Calculated properties

At the r2SCAN level, RhAuS2 [C2/c, #15] shows a S rms displacement from equilibrium along a, ⟨u_a²⟩^(1/2), at 298 K of 0.069 angstrom, a root mean square displacement (RMSD) of S along the crystallographic b axis at 298 K of 0.072 angstrom and a u_rms of S along c at 298 K of 0.075 angstrom.
At the r2SCAN level, sodium zirconium arsenate [R-3c, #167] shows a u_rms of O along c at 298 K of 0.123 angstrom and a root mean square atomic displacement (O, ⊥ c, 298 K) of 0.123 angstrom.
According to r2SCAN+rVV10, sodium tetraiodoaluminate [Pnma, #62] has an I rms displacement from equilibrium along a, ⟨u_a²⟩^(1/2), at 298 K of 0.194 angstrom, a root mean square displacement (RMSD) of I along the crystallographic b axis at 298 K of 0.213 angstrom and a u_rms of I along c at 298 K of 0.193 angstrom.
According to r2SCAN, Rb2TiO3 [Cmce] has an O rms displacement from equilibrium along a, ⟨u_a²⟩^(1/2), at 298 K of 0.138 angstrom, a root mean square displacement (RMSD) of O along the crystallographic b axis at 298 K of 0.141 angstrom and a u_rms of O along c at 298 K of 0.125 angstrom.
According to r2SCAN, Ba2PN3 [P-1, #2] has a Ba rms displacement from equilibrium along a, ⟨u_a²⟩^(1/2), at 298 K of 0.104 angstrom, a root mean square displacement (RMSD) of Ba along the crystallographic b axis at 298 K of 0.096 angstrom, a u_rms of Ba along c at 298 K of 0.095 angstrom, a P rms displacement from equilibrium along a, ⟨u_a²⟩^(1/2), at 298 K of 0.080 angstrom, a root mean square displacement (RMSD) of P along the crystallographic b axis at 298 K of 0.079 angstrom and a u_rms of P along c at 298 K of 0.070 angstrom.
According to r2SCAN, LiSrGaN2 [C2/m] has a Ga rms displacement from equilibrium along a, ⟨u_a²⟩^(1/2), at 298 K of 0.068 angstrom, a root mean square displacement (RMSD) of Ga along the crystallographic b axis at 298 K of 0.067 angstrom, a u_rms of Ga along c at 298 K of 0.068 angstrom, a N rms displacement from equilibrium along a, ⟨u_a²⟩^(1/2), at 298 K of 0.077 angstrom, a root mean square displacement (RMSD) of N along the crystallographic b axis at 298 K of 0.083 angstrom and a u_rms of N along c at 298 K of 0.079 angstrom.
At the r2SCAN level, PtMgLa2O6 [R-3, #148] shows a u_rms of O along c at 298 K of 0.112 angstrom and a root mean square atomic displacement (O, ⊥ c, 298 K) of 0.089 angstrom.
At the r2SCAN level, BaVO6P [P2_1/c, #14] shows a P rms displacement from equilibrium along a, ⟨u_a²⟩^(1/2), at 298 K of 0.097 angstrom, a root mean square displacement (RMSD) of P along the crystallographic b axis at 298 K of 0.075 angstrom, a u_rms of P along c at 298 K of 0.076 angstrom, an O rms displacement from equilibrium along a, ⟨u_a²⟩^(1/2), at 298 K of 0.116 angstrom, a root mean square displacement (RMSD) of O along the crystallographic b axis at 298 K of 0.098 angstrom and a u_rms of O along c at 298 K of 0.105 angstrom.
According to r2SCAN, CaGaO(BO3) [Ccc2] has a Ca rms displacement from equilibrium along a, ⟨u_a²⟩^(1/2), at 298 K of 0.087 angstrom, a root mean square displacement (RMSD) of Ca along the crystallographic b axis at 298 K of 0.089 angstrom, a u_rms of Ca along c at 298 K of 0.094 angstrom, a Ga rms displacement from equilibrium along a, ⟨u_a²⟩^(1/2), at 298 K of 0.087 angstrom, a root mean square displacement (RMSD) of Ga along the crystallographic b axis at 298 K of 0.091 angstrom and a u_rms of Ga along c at 298 K of 0.070 angstrom.
At the r2SCAN level, LiPbP3O9 [P-1] shows a P rms displacement from equilibrium along a, ⟨u_a²⟩^(1/2), at 298 K of 0.077 angstrom, a root mean square displacement (RMSD) of P along the crystallographic b axis at 298 K of 0.092 angstrom, a u_rms of P along c at 298 K of 0.090 angstrom, an O rms displacement from equilibrium along a, ⟨u_a²⟩^(1/2), at 298 K of 0.109 angstrom, a root mean square displacement (RMSD) of O along the crystallographic b axis at 298 K of 0.122 angstrom and a u_rms of O along c at 298 K of 0.116 angstrom.
At the r2SCAN level, mückeite (NiCuBiS3) shows a Ni rms displacement from equilibrium along a, ⟨u_a²⟩^(1/2), at 298 K of 0.097 angstrom, a root mean square displacement (RMSD) of Ni along the crystallographic b axis at 298 K of 0.091 angstrom, a u_rms of Ni along c at 298 K of 0.092 angstrom, a S rms displacement from equilibrium along a, ⟨u_a²⟩^(1/2), at 298 K of 0.103 angstrom, a root mean square displacement (RMSD) of S along the crystallographic b axis at 298 K of 0.097 angstrom and a u_rms of S along c at 298 K of 0.094 angstrom.
According to r2SCAN, Ca2TeO5 [C2/c, #15] has a Ca rms displacement from equilibrium along a, ⟨u_a²⟩^(1/2), at 298 K of 0.079 angstrom, a root mean square displacement (RMSD) of Ca along the crystallographic b axis at 298 K of 0.081 angstrom, a u_rms of Ca along c at 298 K of 0.079 angstrom, a Te rms displacement from equilibrium along a, ⟨u_a²⟩^(1/2), at 298 K of 0.059 angstrom, a root mean square displacement (RMSD) of Te along the crystallographic b axis at 298 K of 0.058 angstrom and a u_rms of Te along c at 298 K of 0.058 angstrom.
According to r2SCAN+rVV10, TiZrS4 [C2/m, #12] has a S rms displacement from equilibrium along a, ⟨u_a²⟩^(1/2), at 298 K of 0.092 angstrom, a root mean square displacement (RMSD) of S along the crystallographic b axis at 298 K of 0.084 angstrom and a u_rms of S along c at 298 K of 0.092 angstrom.
At the r2SCAN level, Ba3BO3P [P6_3/mmc, #194] shows a u_rms of Ba along c at 298 K of 0.114 angstrom, a root mean square atomic displacement (Ba, ⊥ c, 298 K) of 0.102 angstrom, a u_rms of B along c at 298 K of 0.107 angstrom, a root mean square atomic displacement (B, ⊥ c, 298 K) of 0.077 angstrom, a u_rms of P along c at 298 K of 0.104 angstrom and a root mean square atomic displacement (P, ⊥ c, 298 K) of 0.114 angstrom.
At the r2SCAN level, Ga3Ti2Zr3 [P6_3/mcm, #193] shows a u_rms of Zr along c at 298 K of 0.074 angstrom, a root mean square atomic displacement (Zr, ⊥ c, 298 K) of 0.070 angstrom, a u_rms of Ti along c at 298 K of 0.066 angstrom, a root mean square atomic displacement (Ti, ⊥ c, 298 K) of 0.078 angstrom, a u_rms of Ga along c at 298 K of 0.091 angstrom and a root mean square atomic displacement (Ga, ⊥ c, 298 K) of 0.072 angstrom.
According to r2SCAN, SrAu3In3 [Pmmn] has an In rms displacement from equilibrium along a, ⟨u_a²⟩^(1/2), at 298 K of 0.112 angstrom, a root mean square displacement (RMSD) of In along the crystallographic b axis at 298 K of 0.110 angstrom and a u_rms of In along c at 298 K of 0.111 angstrom.
At the r2SCAN+rVV10 level, Mg5CaSb4 [P-3m1, #164] shows a u_rms of Ca along c at 298 K of 0.108 angstrom, a root mean square atomic displacement (Ca, ⊥ c, 298 K) of 0.115 angstrom, a u_rms of Mg along c at 298 K of 0.125 angstrom, a root mean square atomic displacement (Mg, ⊥ c, 298 K) of 0.126 angstrom, a u_rms of Sb along c at 298 K of 0.102 angstrom and a root mean square atomic displacement (Sb, ⊥ c, 298 K) of 0.108 angstrom.
According to r2SCAN, MoLuO4Cl [P-1, #2] has an O rms displacement from equilibrium along a, ⟨u_a²⟩^(1/2), at 298 K of 0.116 angstrom, a root mean square displacement (RMSD) of O along the crystallographic b axis at 298 K of 0.110 angstrom, a u_rms of O along c at 298 K of 0.122 angstrom, a Cl rms displacement from equilibrium along a, ⟨u_a²⟩^(1/2), at 298 K of 0.114 angstrom, a root mean square displacement (RMSD) of Cl along the crystallographic b axis at 298 K of 0.124 angstrom and a u_rms of Cl along c at 298 K of 0.105 angstrom.
At the r2SCAN level, TaScMg2O6 [R3, #146] shows a u_rms of O along c at 298 K of 0.074 angstrom and a root mean square atomic displacement (O, ⊥ c, 298 K) of 0.070 angstrom.
At the r2SCAN+rVV10 level, Zn(H2PO4)2·2H2O [P2_1/c, #14] shows a Zn rms displacement from equilibrium along a, ⟨u_a²⟩^(1/2), at 298 K of 0.102 angstrom, a root mean square displacement (RMSD) of Zn along the crystallographic b axis at 298 K of 0.093 angstrom, a u_rms of Zn along c at 298 K of 0.098 angstrom, a H rms displacement from equilibrium along a, ⟨u_a²⟩^(1/2), at 298 K of 0.162 angstrom, a root mean square displacement (RMSD) of H along the crystallographic b axis at 298 K of 0.162 angstrom and a u_rms of H along c at 298 K of 0.153 angstrom.
At the r2SCAN level, NbSr3NaO6 [R-3c, #167] shows a u_rms of O along c at 298 K of 0.083 angstrom and a root mean square atomic displacement (O, ⊥ c, 298 K) of 0.091 angstrom.
According to r2SCAN+U, U2(C2O4)F6·2H2O [C2/c, #15] has a U rms displacement from equilibrium along a, ⟨u_a²⟩^(1/2), at 298 K of 0.074 angstrom, a root mean square displacement (RMSD) of U along the crystallographic b axis at 298 K of 0.082 angstrom, a u_rms of U along c at 298 K of 0.069 angstrom, a H rms displacement from equilibrium along a, ⟨u_a²⟩^(1/2), at 298 K of 0.201 angstrom, a root mean square displacement (RMSD) of H along the crystallographic b axis at 298 K of 0.175 angstrom and a u_rms of H along c at 298 K of 0.169 angstrom.
At the r2SCAN level, monoclinic LaTaO4 [P21/c] shows a La rms displacement from equilibrium along a, ⟨u_a²⟩^(1/2), at 298 K of 0.088 angstrom, a root mean square displacement (RMSD) of La along the crystallographic b axis at 298 K of 0.071 angstrom, a u_rms of La along c at 298 K of 0.064 angstrom, a Ta rms displacement from equilibrium along a, ⟨u_a²⟩^(1/2), at 298 K of 0.062 angstrom, a root mean square displacement (RMSD) of Ta along the crystallographic b axis at 298 K of 0.059 angstrom and a u_rms of Ta along c at 298 K of 0.073 angstrom.
According to r2SCAN, GaCuSeS [Cc, #9] has a Se rms displacement from equilibrium along a, ⟨u_a²⟩^(1/2), at 298 K of 0.090 angstrom, a root mean square displacement (RMSD) of Se along the crystallographic b axis at 298 K of 0.089 angstrom, a u_rms of Se along c at 298 K of 0.095 angstrom, a S rms displacement from equilibrium along a, ⟨u_a²⟩^(1/2), at 298 K of 0.091 angstrom, a root mean square displacement (RMSD) of S along the crystallographic b axis at 298 K of 0.090 angstrom and a u_rms of S along c at 298 K of 0.089 angstrom.